Q: What does optB88-vdW//rev-vdW-DF2 give for CoH(PF3)4(a) → Co(PF3)4(a) + H(a) on Si-terminated CoSi2(111) predosed to a coverage of 5.4 Cl atoms/nm² (surface cell area 1.49 nm²) (remark: the same calculation in rev-vdW-DF2 missed its lab check on clean surfaces' barriers; only an estimate, as no saddle converged)?
A: The activation barrier from the adsorbed reactant is 0.55 eV, the energy of the transition state relative to the gas-phase reactant is -0.47 eV and the energy of the transition state less that on the clean surface, both relative to the gas is -0.60 eV.

Q: What does rev-vdW-DF2 give for O diffusion toward the bulk at the Ir(111) surface (weakest-bound of 9 O adatoms per supercell (15.5 atoms/nm²), from its preferred subsurface site in the top 2.15 Å to its preferred site 2.15 to 4.3 Å below the surface, others still adsorbed) (remark: not checked against measurements; metastable, as a structure with a displaced host atom lies lower; a lower route may have been missed; the saddle leads to a state with a displaced host atom; not the effective barrier, as the route passes a lower minimum that would trap the atom)?
A: The energy of the saddle point relative to the starting site (without zero-point energy) is 3.21 eV.

Task: estimate the r2SCAN+rVV10 result for the reaction Cl(g) → Cl(surface) on rearranged bare β-Si3N4(0001) after chlorine adsorption to a coverage of 5.3 nm⁻² (1.50 nm² surface cell) (remark: not checked against measurements; a rebuilt layer, which a real surface needn't reach; its edge-sharing tetrahedra may be unusually reactive).
Answer: mean reaction energy (from zero up to this coverage) -3.74 eV

Q: What does HSE give for an O vacancy near the interface of monoclinic ZrO2(001) on amorphous SiO2 (3.5 Å into the amorphous SiO2 from interface 2, at a site bonded to 2 Si) (remark: one site in one model; a metastable level; this method missed its lab check)?
A: The vertical level above valence band of monoclinic ZrO2 (charge +1 to 0) is 3.20 eV, the relaxation energy after the vertical transition (charge +1 to 0) is 2.08 eV and the mass-weighted displacement ΔQ between the charge states (+1/0) is 2.9 amu^½ Å.

Q: What does r²SCAN give for an In atom (bonded to 6 O; 2.95 Å from the defect) at interstitial H (charge +1; as a hydroxyl; nearest metals Ga at 2.3 Å, Ga at 2.5 Å, Ga at 2.7 Å, In at 2.9 Å and In at 3.1 Å) in a-InGaO (In:Ga = 1:5) (remark: such values missed their lab check, which had only other elements; a learned potential made the glass)?
A: The quadrupole coupling C_Q of ¹¹⁵In is -134 MHz and the field-gradient asymmetry η is 0.12.

Task: estimate the rev-vdW-DF2 result for an adsorbed Cl atom on Ti5Si3(0001) with mixed Si–Ti termination (lowest-energy site at a coverage of 2.1 Cl/nm²).
Answer: height of Cl above the clean surface's top atoms 1.55 Å, distance from Cl to the nearest Ti 2.51 Å and Bader charge of Cl -0.72 e

Q: What does r2SCAN on r2SCAN+rVV10 geometries give for a slab model of the orthorhombic Pca21 HfO2 (010) surface (free-standing, 6 cation layers) (polar axis ∥ c, double-sided NH3 adsorption at 2 per 26 Å² per face) (remark: not checked against measurements; the bare film is only metastable)?
A: The energy change from the bare film (per NH3 taken up, negative if favorable) is -1.291 eV.

Q: What does HSE give for interstitial oxygen near the interface between amorphous Al2O3 and the underlying amorphous InGa3Zn2O8 (0.8 Å deep in a-InGa3Zn2O8 from interface 1, 1 O + 1 Zn bonded in charge state +1, 1 Al + 1 Ga + 1 Zn bonded in charge state -2) (remark: one site in one model; a metastable level; includes a wider rearrangement of the stack; the defect moves or rebonds away from this site; not converged with the cell's size; its depth differs with its charge; this method missed its lab check; includes rebonding)?
A: The vertical level above valence band of amorphous InGa3Zn2O8 (charge -1 to -2) is 3.49 eV, the relaxation energy after the vertical transition (charge -1 to -2) is 2.04 eV, the vertical level above valence band of amorphous InGa3Zn2O8 (charge -2 to -1) is 0.29 eV, the relaxation energy after the vertical transition (charge -2 to -1) is 1.16 eV and the mass-weighted displacement ΔQ between the charge states (-1/-2) is 10.4 amu^½ Å.